First-principles data

Within vdW-DF2, ScNiZnAl (Imm2) is found to have a calculated band gap E$_g$ of 0.00 eV.
Within PET-MAD-S 1.6 (machine-learned potential), MgPb4S4Se (Imm2) is found to have a heat of formation of -0.85 eV atom⁻¹.
Within SOGGA, rhombohedral BaNiCu$_2$ (R3m) is found to have a density of electronic states g(E) within roughly 0.4 eV on either side of the Fermi level of 0.602 states/eV per atom.
Within r2SCAN+rVV10, Cl substituting for O in K3MoO3F3 (R3) (1 in 12) is found to have a total magnetic moment per cell of 1 μB.
Within GGA-PBEsol, a neutral O vacancy (site 2 of 2) in Mg2VO3 (Immm) (48-atom cell, from the pure elements) is found to have an energy of formation of 5.79 eV.
A (11$\bar{2}$0)-oriented surface of AlB2-type USi$_2$ (4.0 Å slab) was studied in HSE, where its electron work function equals 4.01 eV. Measurements on USi2 (phase not stated) find a work function of 3 eV (thermionic emission).
monoclinic Ba$_2$CaB$_2$Se$_6$ (C2/m) was studied in PET-OMAD-S (machine-learned potential), where its K$_0$ equals 34 GPa.
Within HSE, substitutional C on the N site (CN) in hexagonal Hf$_2$GeN (P6$_3$/mmc) (sublattice concentration 1/8) is found to have a ΔE$_{sub}$ of 0.64 eV.
Within r²SCAN, a (11$\bar{2}$0)-oriented surface of hexagonal MgCuAs (P6$_3$mc) (8.2 Å slab) is found to have an electron affinity χ of 3.85 eV.
Within GGA-PBEsol, monoclinic Sn$_4$SeTe$_3$ (P2/c) is found to have a calculated band gap E$_g$ of 0.00 eV.
Within mBEEF, a (100)-oriented surface of tetragonal Sc$_2$ZrAl$_5$ (I4/mmm) (4.1 Å slab) is found to have an electron work function of 3.93 eV.
A neutral missing Rh atom (VRh) in trigonal Ba$_2$Rh (P$\bar{3}$m1) (27-atom host supercell, Ba-rich regime) was studied in GGA-PBEsol, where its energy of formation equals -0.83 eV.
Substitutional Cd on the Pd site (CdPd) in pyrite-type PdSe$_2$ (sublattice concentration 1/8) was studied in r²SCAN, where its ΔE$_{sub}$ equals -0.21 eV.
A neutral In vacancy (site 1 of 7) in In7GaTe3Se5 (P3m1) (48-atom cell) was studied in HISS (remark: doubtful), where its total magnetic moment per cell equals 1 μB.
Within SevenNet-0 (machine-learned potential), trigonal Ti$_6$Al$_2$O (P$\bar{3}$m1) (remark: doubtful: the cell is unstable against strain in DFT) is found to have a K$_0$ of 134 GPa.
Within GGA-PBEsol, a (100)-oriented surface of monoclinic Fe$_4$ZnGa (C2/m) (10.5 Å slab) is found to have a magnetization M of 1.57 μB per atom.
tetragonal HfZr$_2$TiSi$_4$O$_{16}$ (P$\bar{4}$m2) was studied in MN15-L, where its energy at which optical absorption first reaches 10 per micrometre equals 4.403 eV, its reflectance at 589 nm equals 11.29 %, its index of refraction at 589 nm equals 2.012, its 589 nm extinction coefficient equals 0.000, its index of refraction at 193 nm equals 2.349 and its 193 nm extinction coefficient equals 0.514.
Within LDA, rock-salt TmAs (Fm-3m) is found to have a magnetization M of 0.78 μB per atom.
Within v2-sregTM, a (010)-oriented surface of orthorhombic SrAgAl$_2$Si (Imm2) (6.6 Å slab) is found to have an electron work function of 3.73 eV.
Vac_{La} (q = 0) in Au4 La1 Mg1 Zn2 (No. 166) (32-atom cell) was studied in HSE, where its density of electronic states g(E) within roughly 0.4 eV on either side of the Fermi level equals 0.355 states/eV per atom.
Within r²SCAN, orthorhombic MgGa$_2$GeN$_4$ (Pmm2) is found to have a cell volume per atom of 11.7 A^3/atom.
Within HSE, the (110) surface of VPd (Pnma) (7.9 Å film) is found to have a calculated band gap E$_g$ of 0.00 eV.
tetragonal Hf$_4$Rh$_3$Zn (I4/mmm) was studied in r²SCAN, where its density of electronic states g(E) within roughly 0.2 eV on either side of the Fermi level equals 0.575 states/eV per atom.
A (100)-oriented surface of orthorhombic Sr$_2$HgAsSb (Cmc2$_1$) (6.9 Å slab) was studied in r2SCAN+D3(BJ), where its calculated band gap E$_g$ equals 1.22 eV.
Within GGA-PBEsol, the (101) surface of Ba3Cu2O6 (I4/mmm) (11.5 Å film) is found to have a density of electronic states g(E) within roughly 0.2 eV on either side of the Fermi level of 0.774 states/eV per atom.
Within r²SCAN, substitutional Pt on the Pd site (PtPd) (next to 6 Au, 2 Cr and 4 Pd) in monoclinic CrPd$_3$Au$_2$ (P2/m) (sublattice concentration 1/12) is found to have a ΔE$_{sub}$ of 0.10 eV.
A neutral missing vanadium atom (Va$_{V}$) in tetragonal NbVAl$_2$ (P4/mmm) (32-atom supercell) was studied in GGA-PBEsol, where its density of electronic states g(E) within roughly 0.4 eV on either side of the Fermi level equals 0.633 states/eV per atom.
A (001)-oriented surface of monoclinic FePtNi (C2) (10.6 Å slab) was studied in vdW-DF-cx, where its magnetization M equals 1.31 μB per atom.
HfTa5Mo4 (P4/mmm) was studied in GGA-PBEsol, where its density of electronic states g(E) within roughly 0.2 eV on either side of the Fermi level equals 0.911 states/eV per atom, its VRH shear modulus G equals 70.13 GPa, its polycrystalline Young's modulus (Hill) equals 189.4 GPa, its elastic constant C$_{11}$ equals 351.0 GPa, its elastic constant C$_{12}$ equals 153.5 GPa and its elastic constant C$_{13}$ equals 146.4 GPa.
Ge substituting for As in SC16 GaAs (Pa-3) (1 in 16) was studied in GAM, where its calculated electronic gap between occupied and empty levels equals 0.000 eV.
A (11$\bar{2}$0)-oriented surface of hexagonal UAuSn (P6$_3$/mmc) (5.0 Å slab) was studied in GGA-PBEsol, where its density of electronic states g(E) within roughly 0.2 eV on either side of the Fermi level equals 1.492 states/eV per atom, its spin polarisation near the Fermi level equals 64.16 % and its largest atomic spin magnetic moment equals 2.431 μB.
Substitutional Sb on the Te site (SbTe) (next to 3 Cd and 1 Mg) in trigonal Mg$_3$Cd$_3$S$_4$Te$_2$ (P3m1) (sublattice concentration 1/8) was studied in r²SCAN, where its ΔE$_{sub}$ equals 1.51 eV.